Computed values

Q: What does HSE06+D3(BJ) give for Cu2SnCl6 (space group #146)?
A: The effective mass of electrons is 0.56 m_e.

Task: estimate the r2SCAN result for NaLiCdTiO4 (space group #82).
Answer: effective mass of electrons 0.66 m_e

Q: What does r2SCAN give for FrK2I2Br (space group #8)?
A: The effective mass of electrons is 0.36 m_e.

Task: estimate the r2SCAN result for CdHgZn2Se4 (space group #156).
Answer: effective mass of electrons 0.07 m_e